{"formula": "MnP-type PdSi", "sg": "Pnma, orthorhombic", "xc": "r2SCAN+rVV10", "DOS within ~0.4 eV of EF [states/eV per atom]": 0.262}
{"formula": "Nb2CrFe3", "sg": "R-3m", "case": "neutral Cr vacancy, 24-atom cell", "xc": "PBEsol+SOC", "DOS within ~0.4 eV of EF [states/eV per atom]": 1.323, "net spin magnetic moment per cell [μB]": 8.082, "largest atomic spin magnetic moment [μB]": 1.125, "maximum absolute m_orb over all atomic sites [μB]": 0.057}